First-principles data

Calculations on the reaction Mg-O + NH3 → Mg-NH2 + H-O of one molecule with one Mg-O bond in amorphous CaMgSi2O6 (at one 2.19 Å bond picked as typical, with the attacked Mg bonded to 6 O, and the leaving O to 1 Si, 2 Mg and 1 Ca at angles of 93°, 113° and 138° to the bond) with r2SCAN+rVV10 (remark: a learned potential made the glass; other bonds change too) yield a ΔZPE of the pre-reaction complex (vs. free molecule + bare glass) of 0.12 eV, a ΔZPE‡ relative to the separated gas molecule and glass host of 0.00 eV and a ΔZPE of reaction (vs. free molecule + bare glass) of 0.10 eV.